Within r²SCAN, a (103) slab of stannite Cu₂S₄SiZn (No. 121) is found to have an E_surf of 0.62 J/m2.